titanium carbide in P63/mmc, no. 194, neutral C-site vacancy (V_C), 32-atom cell / r²SCAN / density of states within about 0.4 eV of the Fermi energy 0.200 states/eV per atom
Ni7Si4 in P-6m2, no. 187 / PBEsol / density of states within about 0.4 eV of the Fermi energy 0.491 states/eV per atom
hexagonal zirconium ruthenium phosphide / r²SCAN / density of states within about 0.4 eV of the Fermi energy 0.482 states/eV per atom
Ta4NbC5 in C2/m / r²SCAN / density of states within about 0.4 eV of the Fermi energy 0.310 states/eV per atom
HfNbS4 in P-3m1, no. 164 / PBE / density of states within about 0.4 eV of the Fermi energy 0.349 states/eV per atom
CrTi2ZrN4 in P1, no. 1, substitutional Ru on the Ti site (Ru_Ti) (site 2 of 2), 1 in 8 / r²SCAN / density of states within about 0.4 eV of the Fermi energy 0.367 states/eV per atom / spin polarization near EF -8.06 % / net spin magnetization integrated over the cell 6.512 Bohr magnetons / maximum local spin moment 2.203 Bohr magnetons
Ti2CSn MAX phase in P63/mmc, no. 194, neutral Sn-site vacancy (V_Sn), 32-atom cell / PBEsol / density of states within about 0.4 eV of the Fermi energy 0.548 states/eV per atom
NbMo2CN2 in P-6m2, no. 187, substitutional P on the C site (P_C), 1 in 4 / PBE / density of states within about 0.4 eV of the Fermi energy 0.306 states/eV per atom
ordered Mg0.75Zn0.25Se in Pm-3m, no. 221 / PBE (remark: doubtful) / density of states within about 0.4 eV of the Fermi energy 0.064 states/eV per atom
TiMoTe4 in Pmn21, no. 31 / r²SCAN+D3(BJ) / density of states within about 0.4 eV of the Fermi energy 0.627 states/eV per atom
Ti2ZrSSe5 in P3m1, no. 156, neutral S antisite on the Se site (S_Se) (site 4 of 5), 36-atom cell / PBE+D3(BJ) / density of states within about 0.4 eV of the Fermi energy 0.259 states/eV per atom
ordered Ta0.5Nb0.5W in P2/m, no. 10 / WC / density of states within about 0.4 eV of the Fermi energy 0.679 states/eV per atom
WTiSi4 in P-1, no. 2 / rVV10 / density of states within about 0.4 eV of the Fermi energy 0.337 states/eV per atom
GaAlNAs in Pmm2, Si substituting for N, 1 in 8 / AM05 (remark: doubtful: the average over energy may be far from the value at the Fermi level itself, and can even change the other way) / density of states within about 0.4 eV of the Fermi energy 0.161 states/eV per atom
Na2CdPb in F-43m, neutral Pb vacancy, 32-atom cell / r²SCAN / density of states within about 0.4 eV of the Fermi energy 0.196 states/eV per atom
PdNiGeSi in Pmn21, Al substituting for Ge, 1 in 8 / r²SCAN / density of states within about 0.4 eV of the Fermi energy 0.266 states/eV per atom